Calculations on P on As's site at the antiphase boundary on (110) in AlAs (space group F-43m) (after sliding sideways from the ideal structure, charge 0) with r²SCAN (remark: not checked against measurements; the reference site may not be converged) yield a segregation energy at the site closest to the fault plane (negative = bound) of 0.068 eV and an E<sub>seg</sub> at the most stable site near the fault, negative for binding of -0.033 eV. With HSE06, we obtain for interstitial Pt in alpha-Al2O3 (space group R-3c) (in its lowest form at each charge) (remark: not checked against measurements) a ΔE<sub>f</sub> (q = 0) at a hydrostatic volume change ΔV/V<sub>0</sub> = -1.5% of 585 meV, a ΔE<sub>f</sub> (q = 0) at a hydrostatic volume change ΔV/V<sub>0</sub> = +1.5% of -603 meV, a formation enthalpy change of the defect in charge state 0 with -2% equibiaxial strain in the (001) plane of 941 meV, a formation enthalpy change of the defect in charge state 0 with +2% equibiaxial strain in the (001) plane of -1063 meV, a ΔE<sub>form</sub> (-1% strain, uniaxial stress ∥ [100], q = 0, most stable orientation) of 151 meV and a ΔE<sub>form</sub> (+1% strain, uniaxial stress ∥ [100], q = 0, most stable orientation) of -195 meV.